Calculated properties

crystal & symmetry & system & method & remark & charge-state +3 formation energy (E$_{F}$ at the VB maximum) [eV] \\
\hline
zincblende cadmium monosulfide & F$\bar{4}$3m, #216 & N$_\text{i}$ defect, in the growth that favours it most, with chemical potentials relative to the elements of -1.03 eV for N & r2SCAN with HSE06 band edges & a lower state may be missing; an unsure finite-size correction; not checked against measurements & 3.53 \\